At the optB88-vdW level, the Cs-In-Bi compound CsIn5Bi2 (P3m1) (remark: doubtful) shows a DOS near EF (about ±0.2 eV) of 0.541 states/eV per atom. According to LAK, zirconium tantalum carbide (ZrTa3C4) (Cmmm) has a DOS near EF (about ±0.2 eV) of 0.277 states/eV per atom. According to PBEsol, InN2STi4 (P-6m2) has a DOS near EF (about ±0.2 eV) of 0.500 states/eV per atom, a shear modulus (VRH average) of 112.1 GPa, a VRH-averaged elastic modulus E of 275.6 GPa, a single-crystal elastic constant C11 of 309.5 GPa, a single-crystal elastic constant C12 of 90.05 GPa and a single-crystal elastic constant C13 of 105.2 GPa. According to PBEsol, the Fe-Ir compound FeIr7 (Fm-3m) (at a pressure of 10 GPa) (remark: not the ground state; doubtful) has a DOS near EF (about ±0.2 eV) of 1.114 states/eV per atom. According to optB88-vdW, Hf3Zr (Pmm2) has a DOS near EF (about ±0.2 eV) of 0.888 states/eV per atom and an average vF of 3.192 10⁵ m/s. According to LDA, the Ag-Ga compound AgGa7 (Fm-3m) has a DOS near EF (about ±0.2 eV) of 0.320 states/eV per atom. At the r2SCAN level, yttrium ruthenium iridium silicide (YRuIrSi2) (I-4m2) shows a DOS near EF (about ±0.2 eV) of 0.303 states/eV per atom, a free-carrier plasma energy averaged over all directions of 4.985 eV, an intraband plasma energy for polarisation parallel to the basal plane of 4.282 eV, a c-axis Drude plasma frequency of 6.156 eV, a product of resistivity and electron mean free path, averaged over directions of 14.36 10⁻¹⁶ Ω m² and an in-plane ρ0 × λ (⊥ c) of 19.22 10⁻¹⁶ Ω m². At the HSE06 level, the La-Ag-Al compound La2Ag2Al (Immm) shows a DOS near EF (about ±0.2 eV) of 0.717 states/eV per atom. At the r²SCAN+rVV10 level, the Rh-Cd compound Rh5Cd (P4/mmm) (-1.2% uniaxial strain parallel to [110]) shows a DOS near EF (about ±0.2 eV) of 1.229 states/eV per atom, a strain energy Es of 1.657 meV per atom and a uniaxial normal stress (compression negative) of -3.064 GPa. At the PBEsol level, vanadium cobalt silicide (V2CoSi2) (Immm) shows a DOS near EF (about ±0.2 eV) of 0.810 states/eV per atom, a shear modulus (VRH average) of 115.6 GPa, a VRH-averaged elastic modulus E of 293.1 GPa, a VRH Poisson's ratio of 0.268, an aggregate compressional wave velocity VP of 7.884 km s⁻¹ and a vt (polycrystal) of 4.438 km s⁻¹. According to HSEsol, scandium oxide (Sc2O) (P63mc) (using the Sc2N cell parameters) has a DOS near EF (about ±0.2 eV) of 0.677 states/eV per atom. At the r2SCAN level, copper indium antimonide (Cu3InSb) (P-6m2) shows a DOS near EF (about ±0.2 eV) of 0.368 states/eV per atom.